Relaxed structures from a DFT study of these cases:
- bulk wurtzite Al0.67Sc0.33N; ordered alloy with zigzag chains of the rarer cation, stress-free
- bulk bcc Mo; stress-free
- a shorted capacitor of wurtzite Al0.67Sc0.33N (0001) between Mo(110) electrodes; 8 cation planes thick, ordered alloy with zigzag chains of the rarer cation, bcc Mo strained to fit the film, abrupt single-domain model

They can include metastable forms, forms that only their symmetry keeps from distorting, and reference structures, such as a clean host or a free molecule. Many lattices were held, and may come from another functional. Learned potentials proposed many of the starting structures, and made any amorphous part.

A periodic stack of film and electrode (42 Al, 9 Hf, 60 Mo, 72 N and 21 Sc atoms), relaxed in r2SCAN+rVV10 with its third lattice vector free:
204
Lattice="5.6364 0 0 -2.8182 14.7152 0 -2.7007 -5.8803 31.7441" pbc="T T T"
Al -0.078 6.527 0.01
N 2.858 1.798 1.801
N 0.002 3.081 1.822
N 2.989 11.633 1.806
N 0.143 12.841 1.785
N 0.047 6.626 1.879
N 2.858 7.95 1.857
N -0.198 0.005 2.046
N -0.149 9.759 2.048
N 2.577 4.855 2.082
Sc 1.92 -0.06 2.239
Sc 1.963 9.799 2.272
Sc -0.968 4.877 2.355
Al -0.986 8.085 2.438
Al 1.887 13.013 2.434
Al 4.612 1.658 2.467
Al 1.778 3.182 2.464
Al 1.808 6.543 2.488
Al -0.91 11.45 2.454
N 4.545 1.757 4.331
N 1.715 3.061 4.331
N -1.061 7.989 4.322
N -1.027 11.557 4.321
N 1.786 12.895 4.307
N 2.006 -0.049 4.443
N 1.749 6.65 4.361
N -0.852 4.868 4.52
N 2.024 9.783 4.464
Sc -0.076 -0.025 4.787
Sc 2.694 4.853 4.832
Sc -0.062 9.764 4.79
Al 2.771 1.624 4.918
Al -0.053 3.191 4.94
Al -0.037 6.545 4.931
Al 2.801 8.104 4.915
Al 2.824 11.45 4.909
Al 0.002 13.009 4.907
N 2.852 1.731 6.799
N 0.034 3.093 6.814
N 0.04 6.646 6.81
N 2.866 8.005 6.801
N -2.754 11.555 6.789
N 0.063 12.908 6.788
N -0.17 -0.031 6.965
N 2.628 4.864 6.996
N -0.163 9.774 6.971
Sc 1.904 -0.046 7.332
Sc -0.925 4.873 7.326
Sc 1.914 9.783 7.324
Al -0.998 1.636 7.39
Al 1.819 3.182 7.4
Al 1.826 6.554 7.39
Al -0.987 8.104 7.389
Al -0.972 11.453 7.377
Al 1.843 13.005 7.379
N -1.072 1.74 9.269
N 1.748 3.085 9.275
N 1.753 6.653 9.27
N -1.064 8.002 9.268
N -1.058 11.556 9.259
N 1.759 12.903 9.259
N 1.982 -0.038 9.507
N -0.842 4.872 9.511
N 1.985 9.78 9.506
Sc -0.119 -0.035 9.805
Sc 2.691 4.87 9.803
Sc -0.116 9.777 9.802
Al 2.805 -1.731 9.876
Al 2.795 1.656 9.885
Al -0.025 3.173 9.878
Al -0.02 6.57 9.877
Al 2.801 8.084 9.878
Al -2.831 11.474 9.874
N -2.749 11.583 11.749
N 2.889 -1.841 11.75
N 2.882 1.767 11.76
N 0.066 3.062 11.752
N 0.068 6.68 11.751
N -2.75 7.972 11.754
N -0.195 -0.036 11.972
N 2.617 4.869 11.985
N -0.198 9.775 11.98
Sc 1.923 -0.04 12.2
Sc -0.892 4.871 12.184
Sc 1.925 9.777 12.192
Al -0.988 -1.723 12.38
Al -0.988 1.652 12.38
Al 1.823 3.177 12.388
Al 1.826 6.565 12.383
Al -0.991 8.083 12.385
Al -0.99 11.467 12.379
N -1.062 -1.828 14.271
N 2.024 -0.037 14.31
N -1.054 1.757 14.267
N 1.754 3.069 14.29
N -0.787 4.871 14.283
N 1.759 6.673 14.276
N -1.061 7.973 14.282
N 2.018 9.777 14.299
N -1.067 11.573 14.27
Sc -0.042 -0.037 14.693
Sc 2.782 4.874 14.654
Sc -0.052 9.776 14.669
Al 2.787 -1.681 14.839
Al 2.799 1.601 14.829
Al -0.045 3.234 14.841
Al -0.027 6.501 14.841
Al -2.852 8.141 14.841
Al -2.857 11.417 14.828
N 2.799 -1.708 16.742
N 2.843 1.615 16.737
N -2.869 11.422 16.736
N -0.014 -0.047 16.815
N -0.067 3.236 16.753
N -2.848 4.862 16.763
N 0 6.499 16.752
N -2.845 8.154 16.754
N -0.076 9.782 16.79
Hf 1.919 -0.025 17.624
Hf 1.825 3.228 17.586
Hf -3.818 9.805 17.61
Hf -0.963 -1.671 17.735
Hf -0.931 1.58 17.696
Hf -0.983 4.924 17.707
Hf 1.906 6.501 17.68
Hf -0.959 8.1 17.676
Hf -0.998 11.433 17.665
Mo 0.829 -0.723 20.225
Mo -2.001 -0.603 20.225
Mo 1.738 1.747 20.188
Mo -2.908 4.214 20.206
Mo -1.943 6.646 20.179
Mo -0.08 -3.135 20.264
Mo 2.857 -3.111 20.278
Mo -0.009 4.192 20.257
Mo 0.786 6.705 20.266
Mo -3.789 9.063 20.285
Mo -1.058 9.221 20.268
Mo -1.05 1.806 20.395
Mo 1.802 5.453 22.443
Mo -0.994 -1.909 22.488
Mo 1.806 -1.889 22.485
Mo -0.084 0.543 22.485
Mo 2.713 0.529 22.478
Mo -1.98 2.997 22.467
Mo 0.862 3.017 22.487
Mo -1.057 5.455 22.454
Mo -2.909 7.924 22.475
Mo -0.093 7.896 22.46
Mo -1.923 10.361 22.462
Mo 0.86 10.37 22.494
Mo -0.064 -3.123 24.706
Mo 2.761 -3.13 24.714
Mo -1.939 -0.67 24.721
Mo 0.89 -0.673 24.705
Mo -1.037 1.768 24.683
Mo 1.792 1.773 24.686
Mo -2.919 4.238 24.67
Mo -0.112 4.23 24.673
Mo -1.979 6.681 24.69
Mo 0.815 6.688 24.663
Mo -3.824 9.144 24.677
Mo -1.017 9.145 24.707
Mo 0.804 3.008 26.85
Mo -3.927 5.477 26.846
Mo 0.877 -4.355 26.935
Mo -2.845 0.565 26.945
Mo -0.018 0.553 26.918
Mo -2.008 3.008 26.885
Mo -2.955 7.888 26.911
Mo -0.114 7.907 26.895
Mo -1.915 -4.35 26.966
Mo -0.948 -1.88 26.966
Mo 1.867 -1.911 26.96
Mo -1.094 5.457 26.953
Mo -0.9 1.718 29.048
Mo -3.285 4.434 28.964
Mo -1.116 9.243 29.014
Mo -2.673 -3.223 29.133
Mo 1.138 -0.728 29.087
Mo -2.005 6.673 29.095
Mo -0.013 -3.079 29.191
Mo -1.942 -0.608 29.164
Mo -3.832 1.957 29.176
Mo -0.452 4.019 29.248
Mo 0.62 6.683 29.234
Mo -3.875 8.932 29.153
N 1.669 -4.033 30.836
N -3.647 5.736 30.818
N -1.193 -2.893 31.001
N -1.034 0.754 31.038
N -0.837 7.025 30.994
N -3.757 2.097 31.238
N 1.981 -0.969 31.378
N -0.607 3.931 31.482
N -3.562 8.779 31.513
Sc 2.825 -5.827 31.591
Sc -0.115 -1.051 31.634
Sc -2.715 3.865 31.586
Al -0.03 -4.25 31.689
Al -2.909 -2.647 31.724
Al 0.094 2.189 31.715
Al 0.199 5.59 31.706
Al -2.657 7.156 31.674

A periodic stack of film and electrode (42 Al, 9 Hf, 60 Mo, 72 N and 21 Sc atoms), relaxed in r2SCAN+rVV10 with its third lattice vector free:
204
Lattice="5.6364 0 0 -2.8182 14.7152 0 0.8838 -0.285 31.7521" pbc="T T T"
Hf 2.496 4.745 0.041
Hf -0.022 9.939 0.014
N 4.348 5.602 0.085
N 1.934 9.484 0.114
N 3.015 11.729 1.632
N 2.925 1.975 1.692
N 0.114 3.322 1.689
N 0.162 12.963 1.697
N 0.36 6.936 1.85
N 3.193 7.942 1.932
N 5.456 0.137 1.959
Sc 2.034 0.1 2.124
N -0.091 9.944 2.146
N 2.666 4.923 2.212
Sc 2.132 9.785 2.247
Sc -0.84 5.188 2.275
Al 4.689 1.873 2.369
Al -0.899 11.626 2.444
Al 1.908 13.098 2.373
Al 1.838 3.279 2.506
Al 2.023 6.649 2.561
Al -0.75 8.23 2.571
N 4.635 1.923 4.24
N 1.857 13.016 4.241
N 1.793 3.152 4.338
N -0.978 11.735 4.291
N 2.093 0.095 4.358
N 1.922 6.774 4.415
N -0.873 8.147 4.416
N -0.705 5.04 4.49
N 2.15 9.894 4.472
Sc 5.65 0.12 4.728
Sc 2.84 4.944 4.806
Sc 0.065 9.964 4.805
Al 2.873 1.738 4.891
Al 0.036 3.339 4.926
Al 2.9 11.59 4.909
Al 0.074 13.168 4.869
Al 0.131 6.678 4.989
Al 2.957 8.237 4.967
N 0.157 13.055 6.75
N 2.963 1.855 6.769
N 0.134 3.22 6.798
N 2.998 8.139 6.839
N 2.976 11.703 6.782
N 5.557 0.107 6.893
N 0.175 6.777 6.852
N 2.747 4.981 6.978
N -0.051 9.931 6.979
Sc 1.99 0.094 7.319
Sc 4.826 5.003 7.339
Sc 2.03 9.918 7.337
Al 4.742 1.764 7.388
Al 1.926 3.308 7.393
Al 1.963 6.672 7.411
Al -0.853 8.245 7.413
Al -0.874 11.607 7.385
Al 1.935 13.155 7.369
N 4.677 1.865 9.271
N 1.858 3.207 9.274
N 1.882 6.771 9.29
N -0.936 8.139 9.293
N -0.954 11.709 9.265
N 1.861 13.052 9.252
N 2.084 0.101 9.456
N 4.912 4.997 9.486
N 2.102 9.915 9.492
Sc 5.644 0.1 9.834
Sc 2.822 4.988 9.821
Sc 0.004 9.924 9.807
Al 2.9 1.77 9.891
Al 0.082 3.311 9.891
Al 0.097 6.682 9.887
Al 2.915 8.219 9.888
Al 2.905 11.613 9.877
Al 0.087 13.148 9.882
N 2.986 1.87 11.772
N 0.166 3.213 11.771
N 0.164 6.778 11.762
N 2.98 8.113 11.763
N 2.983 11.716 11.752
N 0.17 13.051 11.757
N 5.58 0.101 11.972
N 2.747 4.998 11.978
N -0.078 9.911 11.968
Sc 2.035 9.911 12.25
Sc 2.024 0.102 12.338
Sc 4.843 5 12.301
Al 4.765 1.776 12.393
Al 1.944 3.313 12.389
Al 1.932 6.683 12.389
Al -0.882 8.21 12.37
Al -0.878 11.611 12.362
Al 1.941 13.143 12.387
N -0.97 8.098 14.244
N -0.958 11.717 14.23
N 4.699 1.869 14.267
N 1.877 3.212 14.265
N 1.839 6.791 14.272
N 1.857 13.046 14.262
N 2.118 9.908 14.39
N 2.104 0.113 14.508
N 4.922 4.993 14.461
Sc 0.011 9.902 14.677
Sc 5.648 0.095 14.835
Sc 2.822 5.011 14.778
Al 2.903 11.588 14.835
Al 2.933 1.797 14.901
Al 0.1 3.316 14.881
Al 0.065 6.682 14.902
Al 2.897 8.23 14.855
Al 0.082 13.126 14.889
N 0.192 3.2 16.749
N 2.979 11.683 16.702
N 3.052 1.917 16.786
N 0.111 6.798 16.806
N 2.958 8.127 16.751
N -0.075 9.892 16.766
N 0.161 13.002 16.769
N 2.691 5.02 16.904
N 5.591 0.081 17.007
Sc 2.067 0.109 17.304
Sc 4.797 4.969 17.35
Sc 1.991 9.921 17.258
Al -0.876 11.503 17.326
Al 4.833 1.769 17.439
Al 1.964 3.34 17.383
Al 1.904 6.686 17.368
Al -0.9 8.302 17.372
Al 1.952 13.115 17.387
Mo 5.64 0.079 19.718
Mo 2.015 4.997 19.78
Mo 0.944 2.603 19.933
Mo 0.112 7.366 19.891
Mo 2.947 7.526 19.906
Mo 3.752 2.567 19.953
Mo 0.955 9.922 19.977
Mo 3.866 9.966 19.961
Mo 1.957 12.317 20.012
Mo -0.856 12.402 19.978
Mo 2.868 0.1 20.077
Mo 4.785 4.973 20.125
Mo 1.895 1.308 22.114
Mo 4.78 1.336 22.111
Mo 0.087 3.77 22.148
Mo 2.856 3.755 22.126
Mo 1.057 6.225 22.114
Mo 3.808 6.226 22.117
Mo -0.849 8.66 22.108
Mo 1.959 8.671 22.095
Mo 0.073 11.135 22.128
Mo 2.906 11.116 22.128
Mo -1.83 13.595 22.126
Mo 1.039 13.607 22.13
Mo 2.881 0.111 24.34
Mo 0.075 7.435 24.336
Mo 1.029 9.893 24.334
Mo 3.857 9.902 24.333
Mo -0.859 12.37 24.337
Mo 1.945 12.359 24.333
Mo 5.69 0.102 24.365
Mo 0.997 2.553 24.395
Mo 3.814 2.556 24.365
Mo 1.948 5.004 24.383
Mo 4.758 4.994 24.369
Mo 2.91 7.452 24.356
Mo 1.961 8.688 26.518
Mo 2.922 11.12 26.533
Mo -1.815 13.592 26.526
Mo 1.914 1.317 26.61
Mo 4.734 1.32 26.594
Mo 0.078 3.8 26.647
Mo 2.885 3.789 26.639
Mo 1.018 6.229 26.583
Mo 3.868 6.226 26.617
Mo -0.834 8.696 26.572
Mo 0.117 11.138 26.562
Mo 0.996 13.599 26.576
Mo 3.763 2.71 28.724
Mo 2.897 7.448 28.685
Mo 3.872 9.82 28.687
Mo -0.835 12.336 28.715
Mo 2.074 12.366 28.683
Mo 2.833 -0.013 28.773
Mo 5.589 0.147 28.79
Mo 0.972 2.43 28.805
Mo 0.192 7.571 28.797
Mo 1.054 10.104 28.821
Mo 1.878 4.915 28.957
Mo 4.878 5.151 28.976
N 3.129 6.021 30.226
N 2.373 3.121 30.319
N -0.397 10.782 30.273
N 5.681 1.41 30.71
N 2.557 12.98 30.727
N 0.156 8.017 30.877
Hf 3.667 1.599 31.248
Hf 3.435 11.132 31.271
Hf 0.652 12.623 31.281
Hf 0.492 3.401 31.364
Hf 1.241 6.402 31.456
Hf 3.988 7.51 31.54
N 2.814 -0.193 31.586
Hf 6.45 -0.244 31.577
